GGA-PBEsol predicts that SmB5C [P4mm, #99] (-0.5% biaxial strain parallel to (001)) has a density of states within about 0.2 eV of the Fermi level of 1.385 states/eV per atom, a spin polarisation near the Fermi level of 91.36 %, a largest spin moment on one atom of 5.498 μB, an energy relative to the unstrained cell of 0.774 meV/atom and a mean in-plane stress, positive in tension of -2.495 GPa.

r²SCAN predicts that HfTi2Pt [Ama2, #40] has a density of states within about 0.2 eV of the Fermi level of 1.164 states/eV per atom.